DFT results

HSE06 gives Ga5P2As2Sb in R3m an E$_f$ of -0.40 eV atom⁻¹. rVV10 gives trigonal NbPt$_2$S$_3$Se$_3$ in No. 156 (remark: without LO-TO splitting) a highest Γ-point phonon frequency of 314 cm-1. HSE06 gives CaMg3La2 in P4/mmm (remark: doubtful: it includes the strain energy of another functional's geometry) an E$_f$ of -0.14 eV atom⁻¹. PET-MAD-S 1.6 (machine-learned potential) predicts that tetragonal MoPtAl$_2$ in No. 123 ((001) in-plane biaxial strain of -3%, no out-of-plane cell relaxation) has a lowest optical phonon frequency at Γ (imaginary shown as negative) of 138.7 cm-1. SCAN gives tetragonal ordered MgS$_{0.8}$Se$_{0.2}$ in No. 139 (remark: doubtful: it includes the strain energy of another functional's geometry) an E$_f$ of -1.63 eV atom⁻¹. LDA gives monoclinic Ga$_2$S$_2$Te in No. 9 a polycrystalline transverse sound velocity of 2.099 km/s and an elastic-constant Debye temperature T$_D$ of 239.7 K. PBEsol gives orthorhombic LuSc$_3$S$_3$O$_4$ in No. 38 a hole conductivity effective mass (directional harmonic mean) of 0.665 m0 and a highest phonon frequency at q = 0 for the cell used in the calculation of 598.1 cm-1. r2SCAN gives trigonal LaZrPd$_2$Ge$_2$ in No. 164 (remark: without LO-TO splitting) a highest Γ-point phonon frequency of 216 cm-1. HSE06 predicts that monoclinic LaZrN$_2$I in No. 11 (at 2 GPa) (remark: without LO-TO splitting) has a highest Γ-point phonon frequency of 691 cm-1. HSE06 predicts that tetragonal VPd$_2$Zn in No. 123 has a volume of 13.9 Å3/atom. DSH predicts that monoclinic Ga$_4$SeS$_3$Te$_2$ in No. 8 has a calculated band gap E$_g$ of 3.37 eV. rVV10 predicts that monoclinic GaBiSe in No. 11 has a volume of 30.6 Å3/atom. r²SCAN+rVV10 predicts that Ca2La2Rh in P4/mmm has an E$_f$ of -0.30 eV atom⁻¹. HISS gives tetragonal TaPd in No. 129 an electronic density of states near the Fermi level (within about 0.2 eV) of 0.330 states/eV per atom and a Fermi velocity averaged over the Fermi surface of 6.476 10⁵ m/s. PET-MAD-S 1.6 (machine-learned potential) gives monoclinic K$_2$WO$_2$F$_4$ in No. 12 a volume of 15.1 Å3/atom. Measurements on ZrO2 (cubic, Fm-3m) find a thermal conductivity of 2 W/(m K) (ceramic). Measurements on ZrO2 (phase not stated) find a thermal conductivity of 2.09 W/(m K) (ceramic, 293 K, 3-10% porosity). PET-MAD-S 1.6 (machine-learned potential) predicts that rutile-type zirconia has a lattice thermal conductivity (κ$_{xx}$ + κ$_{yy}$ + κ$_{zz}$)/3 at 300 K of 17.53 W/m·K, a lattice contribution to the thermal conductivity normal to the c axis at 300 K of 15.38 W/m·K, a c-axis lattice thermal conductivity at 300 K of 21.84 W/m·K and a mean phonon thermal conductivity κ$_{ph}$ at 300 K, excluding phonon-isotope scattering of 17.79 W/m·K. HSE06 predicts that hexagonal ZrGa$_2$ in No. 191 (remark: without LO-TO splitting) has a highest Γ-point phonon frequency of 298 cm-1. PBEsol gives hexagonal Ti$_6$PtAl$_2$ in No. 189 a lowest optical phonon frequency at Γ (imaginary shown as negative) of 108.3 cm-1. r2SCAN gives trigonal Sn$_5$Si$_2$C in No. 156 (at 4 GPa) a volume strain ε$_V$ of -5.817 %. PBEsol predicts that tetragonal ordered Ge$_{0.625}$Sn$_{0.375}$ in No. 115 has an E$_f$ of 0.06 eV atom⁻¹. r2SCAN gives Ba2LaTaO6 in R-3 (+2.4% uniaxial strain along [1-100]) (remark: without LO-TO splitting) a highest Γ-point phonon frequency of 775 cm-1. PBEsol gives Mo2IrRh in P4/mmm (+2.4% biaxial strain in the (001) plane) (remark: without LO-TO splitting) a highest Γ-point phonon frequency of 185 cm-1. PET-MAD-S 1.6 (machine-learned potential) predicts that rhombohedral ordered HfGa$_{0.5}$Al$_{1.5}$ in No. 166 has a C$_{44}$ of 92.19 GPa, a Poisson's ratio (Voigt–Reuss–Hill average) of 0.194, an isotropic aggregate V$_P$ of 5.363 km/s, a polycrystalline transverse sound velocity of 3.305 km/s and an elastic-constant Debye temperature T$_D$ of 424.1 K. PBEsol predicts that rhombohedral LuAl$_3$O$_6$ in No. 146 has an E$_f$ of -3.15 eV atom⁻¹.